Ag3 Al2 In1 Se6 (space group I-4, tetragonal), cadmium substituting for aluminum (Cd_Al) (site 3 of 3), 1/4 substitution by PET-MAD-S 1.6+D3(BJ) (machine-learned potential) → substitution energy 1.55 eV
Ga5 In1 Sb6 (space group P2, monoclinic), tin substituting for gallium (Sn_Ga) (site 2 of 3), 1/10 substitution by MACE-MPA-0 (machine-learned potential) → substitution energy 0.49 eV
K6 Mn1 Te4 (space group P63mc, hexagonal), neutral manganese-on-tellurium antisite (Mn_Te) (7-fold site), 44-atom supercell by hybrid DFT (HSE06) (remark: doubtful: the moment doesn't fit the electron count, so bands are partly filled on this k-mesh) → theoretical widest gap near the Fermi level 1.337 eV, theoretical gap between filled and empty levels 0.000 eV, net spin moment of the cell 23.5 μB, largest spin moment on one atom 4.614 μB
Ca2 N1 Ni1 Pt1 (space group P4/mmm, tetragonal), neutral calcium-on-platinum antisite (Ca_Pt), 30-atom supercell by AM05 → density of states within about 0.4 eV of the Fermi level 0.472 states/eV per atom
Nb1 S3 Se5 W3 (space group Pm, monoclinic), neutral sulfur vacancy (V_S) (site 2 of 3), 24-atom cell, chemical potentials of the pure elements by rVV10 → defect formation energy 3.54 eV
La1 Se1 Sn1 (space group I4/mmm, tetragonal), neutral selenium-on-tin antisite (Se_Sn), 30-atom cell, chemical potentials of the pure elements by DFT (r2SCAN) (remark: doubtful) → defect formation energy -1.42 eV
BaMnFeAs2 (space group I-4m2), (100) surface, 7.9 Å film by hybrid DFT (HSE06) (remark: doubtful: it includes the strain energy of another functional's geometry) → surface energy 0.77 J/m²
S7 Se1 Ta3 W1 (space group Cm, monoclinic) by DFT (LDA) → density of states within about 0.4 eV of the Fermi level 0.515 states/eV per atom
Au5 Co3 Cu1 In6 (space group P31m, trigonal), intermediate pair configuration by hybrid DFT (HSE06) (remark: doubtful) → net spin moment of the cell 12.28 μB
FeCoPtNi (space group I-4m2), (100) surface, 7.3 Å film by hybrid DFT (HSE06) → work function 4.39 eV
Ca2 I6 Pb1 (space group P-31m, trigonal), isolated sheet, number of layers: 3 by r2SCAN+D3(BJ) → mean electron mass 0.77 electron masses
ordered SnS0.5Se1.5 (space group Pmn21, orthorhombic), isolated sheet, number of layers: 2 by HSE06+D3 → cleavage energy 0.22 J/m²
Nb4MoCN4 (space group P3m1), neutral Nb vacancy (site 4 of 4), 40-atom cell by MGGAC → density of states within about 0.4 eV of the Fermi level 0.257 states/eV per atom
(001) P1 Pd1 Sr1 surface (space group P213, cubic), 6.4-Å-thick slab by r2SCAN+SOC → work function 3.74 eV
double perovskite Sr2AlNbO6, germanium substituting for aluminum (Ge_Al), 1/4 substitution by DFT (r2SCAN) → substitution energy 5.68 eV
ordered Sc0.5Al0.5N (space group Pm, monoclinic), silicon substituting for aluminum (Si_Al) (site 3 of 4), 1/8 substitution by DFT (r2SCAN) → lattice constant a 5.818 Å, lattice constant b 3.308 Å, lattice constant c 10.11 Å, mean distance from the doped site to its 4 nearest neighbours 1.768 Å, change in volume per atom -0.778 %
Ag2 Ru1 Sc3 (space group P4/mmm, tetragonal) by DFT (PBEsol) → elastic constant C33 135.3 GPa, elastic constant C44 48.81 GPa, Poisson's ratio (Hill average) 0.317, longitudinal speed of sound in a polycrystal 4.925 km/s, transverse speed of sound in a polycrystal 2.549 km/s, elastic Debye temperature 323.4 K
(010) Co2 Ge3 Rh1 Sc3 surface (space group Amm2, orthorhombic), 5.5-Å-thick slab by HISS → work function 3.42 eV
(010) Ca1 N6 Zr5 surface (space group C2/m, monoclinic), 4.9-Å-thick slab by DFT (r2SCAN) → surface energy 3.41 J/m²
Ba3Pd7In2 (space group C2/m), Zn substituting for In, 1 in 6 by DFT (r2SCAN) → density of states within about 0.4 eV of the Fermi level 0.400 states/eV per atom
Co7 Pd3 (space group P-6m2, hexagonal) by DFT (r2SCAN) → lattice constant a 2.600 Å, lattice constant c 20.78 Å
(101) Ca1 Fe2 Si2 surface (space group I4/mmm, tetragonal), 7.2-Å-thick slab by PBEsol+DMFT → theoretical band gap 0.00 eV
Ce1 Ir1 Sb1 (space group Pnma, orthorhombic) by PET-OMat-S (machine-learned potential) → energy of formation -0.86 eV per atom
CuIn3P2S2 (space group P-4m2), Cl substituting for S, 1 in 8 by r2SCAN+rVV10 → substitution energy 0.77 eV
Se3 V2 (space group C2/m, monoclinic) by DFT (r2SCAN) (remark: doubtful: it includes the strain energy of another functional's geometry) → energy of formation -0.81 eV per atom
(010) Hg1 Na1 Se1 surface (space group C2/m, monoclinic), 8.0-Å-thick slab by r2SCAN+SOC (remark: doubtful: it includes the strain energy of another functional's geometry) → surface energy 0.24 J/m²
ordered Zr0.75Ti0.25Te2 (space group C2/m, monoclinic), neutral tellurium vacancy (V_Te) (site 1 of 4), 24-atom cell, chemical potentials of the pure elements by rVV10 → defect formation energy 2.53 eV
Cu2 Mg1 O8 P2 (space group P1, triclinic), antimony substituting for phosphorus (Sb_P) (site 2 of 2), 1/8 substitution by DFT (PBEsol) → net spin moment of the cell 0.000 μB, largest spin moment on one atom 0.601 μB
(110) Al1 Bi1 Ni2 Ti2 surface (space group I-42d, tetragonal), 6.2-Å-thick slab by DFT (r2SCAN) → surface energy 1.84 J/m²
Co3 Cu2 (space group Cm, monoclinic), neutral nitrogen interstitial defect (N_i), 30-atom supercell by hybrid DFT (HSE06) (remark: doubtful: the run may have ended in a false, metastable or unconverged electronic or spin state) → density of states within about 0.4 eV of the Fermi level 0.255 states/eV per atom, spin polarisation near the Fermi level -24.54 %, net spin moment of the cell 34.92 μB, largest spin moment on one atom 2.191 μB
NpOI (space group P4/nmm), sheet, 2 layers by rVV10 → net moment 1.33 μB per atom
(10-10) In3 Mg3 Pt2 Rh1 surface (space group P-62m, hexagonal), 20.0-Å-thick slab by DFT (PBEsol) → surface energy 1.22 J/m²